Task: estimate the r²SCAN result for Ti$_4$Ru$_3$Zn (Pmmm).
Answer: interband imaginary permittivity ε″ at 3 eV 27 and interband imaginary permittivity ε″ at 5 eV 11

Q: What does r²SCAN give for YAgAuSi2 (I-4m2)?
A: The interband imaginary permittivity ε″ at 0.5 eV is 4.3, the interband imaginary permittivity ε″ at 0.75 eV is 42, the interband imaginary permittivity ε″ at 1 eV is 33, the interband imaginary permittivity ε″ at 1.25 eV is 25, the interband imaginary permittivity ε″ at 1.5 eV is 22 and the interband imaginary permittivity ε″ at 2 eV is 13.

Task: estimate the r²SCAN result for ScCo$_3$Ge$_2$ (P6/mmm).
Answer: interband imaginary permittivity ε″ at 0.5 eV 85, interband imaginary permittivity ε″ at 0.75 eV 44, interband imaginary permittivity ε″ at 1 eV 35, interband imaginary permittivity ε″ at 1.25 eV 28, interband imaginary permittivity ε″ at 1.5 eV 27 and interband imaginary permittivity ε″ at 2 eV 19

Task: estimate the r²SCAN result for FePd$_3$ (R-3m).
Answer: interband imaginary permittivity ε″ at 0.5 eV 57, interband imaginary permittivity ε″ at 0.75 eV 46, interband imaginary permittivity ε″ at 1 eV 38, interband imaginary permittivity ε″ at 1.25 eV 34, interband imaginary permittivity ε″ at 1.5 eV 26 and interband imaginary permittivity ε″ at 2 eV 21

Q: What does r²SCAN give for Nb$_6$InBi (Pm-3)?
A: The interband imaginary permittivity ε″ at 0.5 eV is 86, the interband imaginary permittivity ε″ at 0.75 eV is 55, the interband imaginary permittivity ε″ at 1 eV is 33, the interband imaginary permittivity ε″ at 1.25 eV is 36, the interband imaginary permittivity ε″ at 1.5 eV is 35 and the interband imaginary permittivity ε″ at 2 eV is 26.

Task: estimate the r²SCAN result for ScMgIn$_2$ (Cmcm).
Answer: interband imaginary permittivity ε″ at 0.5 eV 39, interband imaginary permittivity ε″ at 0.75 eV 33, interband imaginary permittivity ε″ at 1 eV 44, interband imaginary permittivity ε″ at 1.25 eV 36, interband imaginary permittivity ε″ at 1.5 eV 34 and interband imaginary permittivity ε″ at 2 eV 23

Task: estimate the r²SCAN result for Rh3Pt3B2 (Cmcm).
Answer: interband imaginary permittivity ε″ at 3 eV 14 and interband imaginary permittivity ε″ at 5 eV 8.5

Task: estimate the r2SCAN+rVV10 result for In$_2$SbTe (P4/mmm).
Answer: interband imaginary permittivity ε″ at 0.5 eV 9.2, interband imaginary permittivity ε″ at 0.75 eV 8.5, interband imaginary permittivity ε″ at 1 eV 13, interband imaginary permittivity ε″ at 1.25 eV 10, interband imaginary permittivity ε″ at 1.5 eV 14 and interband imaginary permittivity ε″ at 2 eV 32